First-principles data

formula, space group, system, theory, remark, result, measured
Na2CdSiS4, I-42m, -, HSEsol, -, CBM effective mass 0.29 m0, -
NiCo, P2/m, -, BEEF-vdW, -, "near-Fermi-level density of states (DOS, window half-width ≈ 0.4 eV) 1.158 states/eV per atom; spin polarization ratio near the Fermi energy -71.64 %; largest atomic spin magnetic moment 1.700 μ_B", "NiCo (Fm-3m): ordered moment = 1.8 μB (for Co, neutron diffraction)"
PuTe2, P4/nmm, "(101) slab, slab thickness = 7.8 Å", BEEF-vdW, doubtful: it includes the strain energy of another functional's geometry, surface energy γ 0.50 J/m^2, -
KLaSiS4, P21, -, DFT-HSE06, -, calculated largest E_g near the Fermi energy 3.736 eV; calculated energy of the lowest unoccupied state relative to the highest occupied state 3.736 eV, -
RhGeTe, Pbca, "(100) surface, 9.5 Å film", N12, -, E_vac − E_VBM 4.47 eV, -
1T-TiTe2, P-3m1, "Bi atom occupying a Te lattice site (Bi_Te), sublattice concentration 1/18", r2SCAN+rVV10, -, "near-Fermi-level density of states (DOS, window half-width ≈ 0.4 eV) 0.465 states/eV per atom", -
Ca8BiSb5, I-4, "neutral Bi-on-Ca antisite defect (Bi_Ca) (site 2 of 2), cell size N_atoms = 28", MS-PBEl, -, "near-Fermi-level density of states (DOS, window half-width ≈ 0.4 eV) 0.537 states/eV per atom", -
YScN2, P-3m1, "C atom occupying a N lattice site (C_N) (next to 6 Y), sublattice concentration 1/24", r2SCAN+D3(BJ)-ATM, "doubtful: the moment doesn't fit the electron count, so bands are partly filled on this k-mesh", net spin magnetisation per cell 0.622 μ_B; largest atomic spin magnetic moment 0.370 μ_B, -
Mn5B2Ga, I4/mcm, -, PBEsol+DMFT, -, max. long-lived d moment (PM state) 1.856 μ_B; maximum short-time (τ = 0) d-shell moment 2.622 μ_B; mass enhancement m*/m 4.127, -
IrPt2CuAl8, C222, "neutral Al vacancy (V_Al) (next to 11 Al, 1 Cu, 1 Ir and 2 Pt), cell size N_atoms = 36", DFT-r2SCAN, -, "near-Fermi-level density of states (DOS, window half-width ≈ 0.4 eV) 0.350 states/eV per atom", -
MnFe3Co2, Cmmm, -, DFT-HSE06, -, "near-Fermi-level density of states (DOS, window half-width ≈ 0.2 eV) 0.206 states/eV per atom; spin polarization ratio near the Fermi energy -7.59 %; largest atomic spin magnetic moment 3.681 μ_B", -
Ti4Ni2P3, Amm2, "(010) slab, slab thickness = 21.4 Å", DFT-PBEsol, doubtful: the smearing may have much effect on the result, work function Φ 3.74 eV, -